DFT results

compound  system  theory  remark  V d-band center (majority spin, in the conduction band) relative to the valence band maximum [eV]  Ed,min − EV for the majority-spin V d level in the conduction band [eV]  top of the majority-spin V d level in the conduction band above the valence band edge [eV]  electron filling of the spin-majority V d-derived level in the conduction band [%]  share on V of the majority-spin V d level in the conduction band [%]
V-substituted 4H-SiC (P63mc, 2.78% of Si atoms replaced, dopant density 1.3×10²¹ cm⁻³)  periodic array of neutral dopants, site beside 4 C (quasi-cubic), at the undoped r2SCAN lattice, site symmetry m, no spin-orbit coupling  TASK on r2SCAN geometries  not checked against measurements; another form is close in energy, and other methods may prefer it  3.04  2.65  3.43  0.0  57
SiGe (F-43m) at a substitutional V doping level of 3.7×10²⁰ cm⁻³ (Si-site dopant fraction x = 1.56%)  ordered alloy, periodic array of neutral dopants, at the undoped r2SCAN lattice, no spin-orbit coupling  LAK on r2SCAN geometries  not checked against measurements  1.51  1.22  1.85  0.0  44